| formula | symmetry | case | functional | calculated energy gap [eV] | experiment |
|---|---|---|---|---|---|
| VNb2TaN4 | #25 | - | TM | 0.00 | - |
| R-Nb2O5 | - | -2% [010] uniaxial strain | LDA | 1.97 | unstrained Nb2O5 (amorphous): band gap 3.4 eV |
| Ta2Te | #129 | - | LDA | 0.00 | - |
| AlGaB3N5 | #160 | at 10 gigapascals | HSE06 | 3.56 | - |
| CdBa2F6 | #164 | - | DD-RSH-CAM | 10.69 | - |
| Ag2GeTe2S | Cmc21 | at 2 GPa | GAM | 0.15 | - |
| CoHf4Si | #97 | - | BLYP | 0.00 | - |
| ZrY2P3 | #139 | biaxial ε_∥ = +1%, (001) plane | N12 | 0.00 | - |